{"compound": "amorphous InGaZnO4 (cooled at 3 K/ps)", "system": "Ga atom (bonded to 4 O; 3.94 Å from the defect) at an O vacancy (charge 0; the missing O was bonded to 2 In and 1 Ga; nearest metals Ga at 1.5 Å, In at 1.8 Å, In at 2.4 Å, Zn at 3.2 Å and Zn at 3.2 Å)", "method": "r2SCAN meta-GGA", "remark": "such values missed their lab check; a learned potential made the glass", "NQCC C_Q for Ga-71 [MHz]": -3.1, "asymmetry parameter of the nuclear quadrupole interaction": 0.28}
{"compound": "a-In–Ga–Zn–O with cation ratio In:Ga:Zn = 1:3:2", "system": "Ga atom (bonded to 4 O; 2.83 Å from the defect) at an O vacancy (charge +2; the missing O was bonded to 3 Ga; nearest metals Ga at 2.3 Å, Ga at 2.6 Å, Ga at 2.8 Å, Ga at 2.8 Å and Zn at 2.9 Å)", "method": "LAK on r2SCAN geometries", "remark": "such values missed their lab check; a learned potential made the glass", "NQCC C_Q for Ga-71 [MHz]": 25.8}
{"compound": "a-In–Ga–Zn–O with cation ratio In:Ga:Zn = 4:1:1", "system": "Ga atom (bonded to 4 O at 1.82 to 1.90 Å), sample 3, generated by quenching, no defect introduced", "method": "HSE06 on r2SCAN geometries", "remark": "such values missed their lab check; a learned potential made the glass", "NQCC C_Q for Ga-71 [MHz]": 16.9}
{"compound": "amorphous In-Ga-Zn oxide (In:Ga:Zn = 4:2:3)", "system": "Ga atom (bonded to 4 O at 1.82 to 1.87 Å), defect-free, quenched sample 5", "method": "r2SCAN with semicore states", "remark": "such values missed their lab check; a learned potential made the glass", "NQCC C_Q for Ga-71 [MHz]": 14.3}
{"compound": "amorphous Ga2O3", "system": "Ga atom (bonded to 4 O; 3.14 Å from the defect) at an O vacancy (charge 0; the missing O was bonded to 3 Ga; nearest metals Ga at 1.6 Å, Ga at 1.6 Å, Ga at 3.0 Å, Ga at 3.1 Å and Ga at 3.8 Å)", "method": "r2SCAN meta-GGA", "remark": "such values missed their lab check; a learned potential made the glass; the sign means little, as η is near 1", "NQCC C_Q for Ga-71 [MHz]": -28.6, "asymmetry parameter of the nuclear quadrupole interaction": 0.94}
{"compound": "a-In–Ga–Zn–O with cation ratio In:Ga:Zn = 1:2:1", "system": "Ga atom (bonded to 4 O at 1.82 to 1.89 Å), sample 3, generated by quenching, no defect introduced", "method": "r2SCAN meta-GGA", "remark": "such values missed their lab check; a learned potential made the glass", "NQCC C_Q for Ga-71 [MHz]": 36.3, "asymmetry parameter of the nuclear quadrupole interaction": 0.26}
{"compound": "amorphous In-Ga-Zn oxide (In:Ga:Zn = 3:1:2)", "system": "Ga atom (bonded to 4 O; 3.20 Å from the defect) at interstitial H (charge -1; as H on metal; nearest metals Zn at 1.7 Å, Ga at 1.8 Å, In at 2.6 Å, Ga at 3.2 Å and Zn at 3.2 Å)", "method": "LAK on r2SCAN geometries", "remark": "such values missed their lab check; a learned potential made the glass; usually not the lowest form at this charge; the sign means little, as η is near 1", "NQCC C_Q for Ga-71 [MHz]": 7.5}
{"compound": "amorphous In-Ga oxide (In:Ga = 1:2)", "system": "Ga atom (bonded to 4 O at 1.83 to 1.88 Å), defect-free, quenched sample 2", "method": "r2SCAN meta-GGA", "remark": "such values missed their lab check; a learned potential made the glass", "NQCC C_Q for Ga-71 [MHz]": 12.5, "asymmetry parameter of the nuclear quadrupole interaction": 0.83}